Simulation summary

| Compound | System | Theory | Remark | Electrostatic potential step at p = 10×10¹³ cm⁻² [mV] | Electrostatic potential step at p = 3×10¹³ cm⁻² [mV] | Electrostatic potential step at p = 1×10¹³ cm⁻² [mV] | Electrostatic potential difference across the undoped stack [mV] | Δφ (1×10¹³ electrons/cm²) [mV] | Δφ (3×10¹³ electrons/cm²) [mV] |
|---|---|---|---|---|---|---|---|---|---|
| CuInP2S6-type monolayer of CuBiP2Se6 in its polar form | the polar form is taken with its dipole pointing up, doped by two symmetric gates, carriers at 300 K, atoms held fixed, steps are vacuum above minus below, each extrapolated to the plane midway between the outermost atoms | LDA | not checked against measurements | 301.2 | 319.1 | 323.0 | 324.6 | 312.8 | 301.9 |